Q: What does r2SCAN+rVV10 give for SbSe2 [C2/m, No. 12]?
A: The energy of formation is -0.22 eV per atom.

Q: What does r2SCAN meta-GGA give for Hf5BN3 [R-3m, No. 166]?
A: The energy of formation is -1.38 eV per atom.

Task: estimate the r2SCAN meta-GGA result for CoW2TaB3 [Cmcm, No. 63].
Answer: energy of formation -0.54 eV per atom

Q: What does r2SCAN+rVV10 give for GaBa3Te4Cl [I4/mcm, No. 140]?
A: The energy of formation is -1.77 eV per atom.

Q: What does r2SCAN+U give for TiMn8Sr5Ba4O27 [R3m, No. 160]?
A: The energy of formation is -2.61 eV per atom.

Q: What does r2SCAN meta-GGA give for Y2Se3 [Immm, No. 71]?
A: The energy of formation is -2.19 eV per atom.

Task: estimate the r2SCAN meta-GGA result for AlB2-type VB2.
Answer: energy of formation -0.77 eV per atom
In the lab, it shows a formation enthalpy of -203.67 kJ/mol (298 K).

Q: What does r2SCAN meta-GGA give for TaGeSi [P6122]?
A: The energy of formation is -0.30 eV per atom.

Task: estimate the r2SCAN meta-GGA result for Bi3SeBr7 [P3m1].
Answer: energy of formation -0.78 eV per atom

Task: estimate the r2SCANh result for Bi3LaGe5HBO17 [P1, No. 1].
Answer: energy of formation -1.82 eV per atom

Task: estimate the r2SCAN meta-GGA result for CuSb2 [Pnnm].
Answer: energy of formation 0.09 eV per atom

Task: estimate the DFT (PBEsol) result for Hf32CuC28S8 [P3m1].
Answer: energy of formation -1.07 eV per atom